α-Al2O3(0001) (hydroxylated, bridging OH: 15.3 nm⁻²), band of the antisymmetric Si-C stretch of CH3 bonded to Si (one mode per cell) at the reacting site after the step O-H* + O-SiMe2(NMe2)* → (O)2SiMe2* + HNMe2 (earlier: SiMe2(NMe2)2 binds at O-H and loses NMe2 as HNMe2), 1.4 nm² surface cell by rev-vdW-DF2 (remark: not checked against measurements; the product may have lower forms) => out-of-plane IR intensity per cell 0.0 km/mol
non-crystalline Ga-Zn oxide of metal composition Ga:Zn = 2:1, Ga atom (bonded to 4 O; 3.34 Å from the defect) at an O vacancy with two H 3.4 and 5.8 Å away (charge +2; as one H on metal and a hydroxyl; the missing O was bonded to 2 Ga and 1 Zn; the metals nearest to the vacant site are Ga at 1.7 Å, Ga at 2.0 Å, Zn at 2.2 Å, Ga at 3.3 Å and Zn at 3.4 Å) by r²SCAN (remark: not checked against measurements; a learned potential made the glass; includes a lasting rearrangement of the glass; without the cell's charged background, about 0.2 eV higher per unit of positive charge; with the core hole its sign may differ) => ΔEB(Ga 1s, initial state) with respect to the pristine-film Ga average 0.45 eV, initial-state contribution to the Ga 1s binding energy shift, referenced to the same atom with no defect present 0.68 eV
Al(C2H5)3 on Al/Ni-terminated NiAl(110) at an EtCp precoverage of 3.0 per nm², supercell area of 1.64 nm² by r2SCAN+rVV10//rev-vdW-DF2 (remark: the same calculation in rev-vdW-DF2 missed its lab check on clean surfaces; it may split as it lands; the clean surface's cell may differ in width; it binds differently on the clean surface) => change in adsorption energy relative to the clean surface (positive = weaker binding) 0.25 eV
monoclinic zirconium oxide, pair made of Cl at the O position and N at the O position, charge +3, spin 1/2, on the O site with 3 Zr at a mean 2.09 Å and the O site with 3 Zr at a mean 2.09 Å, about C1 symmetry, nucleus: Zr with 7 O at 2.07 to 2.29 Å, 3.02 Å from the atom with the most spin by DD-PBE0 on HSE06 geometries => CQ(⁹¹Zr) -41.2 MHz, atomic spin population (Voronoi partitioning) 0.007 electrons
non-crystalline In-Ga oxide of metal composition In:Ga = 1:5, O atom (bonded to 1 In and 2 Ga; 3.04 Å from the defect) at interstitial H (charge +1; as a hydroxyl; nearest metals Ga at 2.5 Å, Ga at 2.6 Å, In at 2.8 Å, Ga at 2.8 Å and In at 2.9 Å) by r²SCAN (remark: not checked against measurements; a learned potential made the glass; without the cell's charged background, about 0.2 eV higher per unit of positive charge; with the core hole its sign may differ) => ΔEB(O 1s, initial state) with respect to the pristine-film O average -0.02 eV, initial-state contribution to the O 1s binding energy shift, referenced to the same atom with no defect present 0.25 eV
ZrSiO4 (zirconium orthosilicate) [I4_1/amd], oxygen–silicon divacancy, charge -3, spin 1/2, about Cs symmetry, nucleus: O with 1 Si at 1.63 Å and 2 Zr at 2.16 to 2.23 Å, 2.23 Å from the atom with the most spin by r2SCAN on HSE06 geometries => nuclear quadrupole coupling constant of ¹⁷O -2.73 MHz, atomic spin population (Voronoi partitioning) 0.007 electrons
InGaZnO4 (amorphous, quench rate = 270 K/ps), O atom (bonded to 1 Ga and 3 Zn; 2.44 Å from the defect) at interstitial H (charge +1; as a hydroxyl; nearest metals Zn at 2.3 Å, Zn at 2.6 Å, In at 2.7 Å, Ga at 2.7 Å and Zn at 2.7 Å) by LAK on r2SCAN geometries (remark: such values missed their lab check; a learned potential made the glass; the sign means little, as η is near 1) => ¹⁷O C_Q -1.53 MHz
bare RuAl(110), ordered monolayer of C6H6O (R-OH → RO* + ½ H2, R = phenyl), 3.19 molecules per nm², 2 per cell by BEEF-vdW on rev-vdW-DF2 geometries (remark: this kind of calculation missed its lab check; r2SCAN+rVV10's magnetism here may be an artefact; such changes were mostly too negative; a ring has leant over, and binds through its carbons) => work function change upon coating -1.14 eV